Simulation summary

[DFT-PBEsol] V4GeTe8 (No. 216): B0 = 57 GPa
[DFT-PBEsol] Mg2Si2PSb2As (No. 5): electron effective mass = 0.17 m₀